Computed values

RuCpEt(CO)2 adsorbed on amorphous SiO2 with 4.1 Si-CH3 per nm², intact molecule, surface coverage 0.69 nm^-2; r2SCAN+rVV10 (remark: one small patch, and a learned potential made the glass); minimum non-bonding separation of adsorbate Ru from surface H: 3.02 Å; largest change in Ru-C bond length on adsorption: 0.037 Å